First-principles data

| Crystal | Space group | Functional | Mean imaginary part of the interband dielectric function from 800 to 2500 nm |
|---|---|---|---|
| Sc₂Ni₄Zn₅ | Fmmm | DFT-r2SCAN | 36 |
| Y₂InGe | P2₁/m | DFT-r2SCAN | 18 |
| LaMg₃Sn₂ | C2/m | DFT-r2SCAN | 32 |
| LaZn₂Al₂ | I4/mmm | DFT-r2SCAN | 23 |
| Y₂BiSe | R-3m | r²SCAN+rVV10 | 9.2 |
| TmFe₂B₂ | I4/mmm | DFT-r2SCAN | 29 |
| Sc₂AgSi₃ | Fmmm | DFT-r2SCAN | 30 |
| Rh2InGa | P4/mmm | DFT-r2SCAN | 20 |
| Pu5Si3 | I4/mcm | DFT-r2SCAN | 28 |
| Ir₃Ge₄ | C2/m | DFT-r2SCAN | 15 |
| Hf₂CoGe₂ | C2/m | DFT-r2SCAN | 29 |
| HgAsP | P-1 | r²SCAN+rVV10 | 16 |
| V₃MoRu₂ | Cmmm | DFT-r2SCAN | 61 |
| Sc₃PtSn₃ | C2/m | DFT-r2SCAN | 32 |
| La₂Ag₃Al₅ | Ibam | DFT-r2SCAN | 30 |
| La₂BeSiN | P2₁/m | DFT-r2SCAN | 16 |